First-principles data

Crystal & Symmetry & Case & experiment & Method & Remark & Result \\
\hline
F$_{2}$O$_{2}$Zn$_{3}$ & F-43m & - & - & HSE06 & - & calculated lowest direct bandgap 2.42 eV; calculated density 5.41 g/cm³; energy relative to competing phases 170 meV per atom \\
Cs$_{2}$GeMgSe$_{2}$Te$_{2}$ & P-42$_{1}$m & (110) surface plane & - & HSE06, as a correction to r2SCAN & - & HSE06 depth of the valence band maximum below the vacuum level 3.57 eV; depth of the HSE06 conduction band minimum below the vacuum level 1.34 eV \\
Y$_{3}$IrPd$_{3}$ intermetallic & R-3 & - & - & r2SCAN & - & calculated density 9.04 g/cm³; energy relative to competing phases 7 meV per atom; atomisation energy per atom 5.46 eV atom⁻¹; DOS at E$_{F}$ 0.38 per eV per atom \\
H$_{6}$SiC$_{2}$P$_{2}$O$_{6}$ & P6$_{3}$ & - & - & r2SCAN+rVV10 & - & shear elastic modulus 16 GPa; elastic modulus 38 GPa \\
Ga15BiSb16 & I-43m & (110) surface & - & r2SCAN+rVV10 & - & surface formation energy 0.6 J m-2 \\
fluorosulfuryl azide & Cc & (021) surface plane & - & r2SCAN+rVV10 & - & surface formation energy 0.1 J m-2 \\
platinum scandium oxide Pt$_{2}$Sc$_{2}$O$_{7}$ & Fd-3m & - & - & r2SCAN & - & K$_{0}$ 226 GPa \\
scandium tantalum carbide Sc$_{4}$TaC$_{4}$ & R-3m & (0001) surface plane & - & r2SCAN & - & surface formation energy 0.7 J m-2 \\
palladium selenide Pd$_{2}$Se & Pnma & - & - & r2SCAN & - & V/N 17 Å³/atom \\
CdSiP2 & I-42d & - & density = 4 g/cm³ (chalcopyrite) & r2SCAN & - & calculated density 3.96 g/cm³; energy relative to competing phases -114 meV per atom; atomisation energy per atom 3.42 eV atom⁻¹ \\
calcium chromium technetium oxide Ca$_{2}$CrTc$_{2}$O$_{12}$ & P2$_{1}$ & - & - & r2SCAN & - & V/N 17 Å³/atom \\
Ru3GaGe2 & Cmmm & - & - & r2SCAN & - & shear elastic modulus 72 GPa; elastic modulus 196 GPa \\
ordered Ge$_{0.4}$Si$_{0.6}$ & P4$_{1}$2$_{1}$2 & - & - & DD-r2SCANH with spin-orbit coupling & - & minimum direct energy gap less the fundamental gap with the dielectric-dependent hybrid DD-r²SCANH 0.46 eV \\
actinium vanadium oxide AcVO$_{4}$ & I4$_{1}$/a & (001) surface plane & - & r2SCAN & - & ionisation energy 6.7 eV \\
titanium oxide Ti$_{9}$O$_{17}$ & Cm & u: 4.6, double counting: fixed, kelvin: 600 & - & r2SCAN+DMFT at 600 K with U = 4.6 eV and a fixed double counting, paramagnetic & - & energy gap from paramagnetic DMFT 0.0 eV; largest long-time local moment (z component, paramagnetic DMFT) 0.58 Bohr magnetons; largest instantaneous local magnetic moment along one axis from DMFT 1.30 Bohr magnetons \\
Mg3ZnTe4 & P-43m & Li on Mg's site & - & derived from HSE06, and from the study of a defect (r2SCAN+rVV10, against HSE06's band edges, with one trapped carrier's self-interaction removed) & - & depth of the dopant acceptor level from the nearest band edge 0.58 eV \\
lithium cadmium telluride Li$_{2}$CdTe$_{2}$ & P3m1 & - & - & r2SCAN+rVV10 & - & calculated density 4.85 g/cm³; energy relative to competing phases 31 meV per atom; atomisation energy per atom 2.80 eV atom⁻¹ \\
antiperovskite FLi$_{3}$Se & - & - & - & r2SCAN & - & calculated density 3.17 g/cm³; energy relative to competing phases 62 meV per atom; atomisation energy per atom 3.69 eV atom⁻¹ \\
Rb2CaSiO4 & Pca21 & (012) surface, another cut & - & r2SCAN & perhaps lowered by a distortion & surface formation energy 0.6 J m-2 \\
sodium tungsten silicide Na$_{3}$W$_{10}$Si$_{16}$ & I4/mmm & - & - & r2SCAN+rVV10 & - & formation energy from the elements -0.2 eV atom⁻¹ \\
hafnium tin oxide Hf$_{2}$SnO$_{5}$ & Pca2$_{1}$ & - & - & r2SCAN & - & shear elastic modulus 59 GPa; elastic modulus 142 GPa \\
SiBCP & R3m & - & - & TASK & - & TASK-calculated energy separation between the lowest direct gap and the fundamental gap 2.02 eV \\
delta-aluminum oxyhydroxide & Pmn2$_{1}$ & - & - & r2SCAN & - & ε$_{∞}$ (r2SCAN) 3.01 \\
CuO$_{32}$Sr$_{15}$ & C2/m & - & - & r2SCAN0 & - & calculated density 4.80 g/cm³; energy relative to competing phases 30 meV per atom \\